DFT results

Ti2ZrMoHfN5 (Cm) by r²SCAN (remark: doubtful: the cell and its end members may not have kept one structure) => formation energy referenced to the C2/m phases of Hf2ZrTi2N5 and Mo2ZrTi2N5 -8.883 meV/atom